DFT results

monoclinic ordered In$_{0.75}$Ga$_{0.25}$Se (Pm) was studied in r2SCAN+D3(BJ), where its harmonic average of the effective mass of holes over crystal directions equals 0.238 m_0.
Within r2SCAN+D3(BJ), a 2D slab of monoclinic BiSbS$_3$ (C2/m) (1-layer slab) is found to have a harmonic average of the effective mass of holes over crystal directions of 0.593 m_0.
triclinic Mg$_4$Al$_3$InP$_4$O$_{20}$ (P1) was studied in GGA-PBEsol (remark: doubtful: the cell isn't fully relaxed), where its harmonic average of the effective mass of holes over crystal directions equals 4.591 m_0.
Within GGA-PBEsol, orthorhombic NaLiH$_4$N$_2$ (Fdd2) (remark: doubtful) is found to have a harmonic average of the effective mass of holes over crystal directions of 1.182 m_0.